{"compound": "Al12Fe", "space_group": "Im-3", "method": "r²SCAN", "G-modulus [GPa]": 69, "E [GPa]": 164}
{"compound": "Ru7W(10-10)", "space_group": "P-6m2", "method": "r²SCAN", "surface energy γ [J/m²]": 2.99}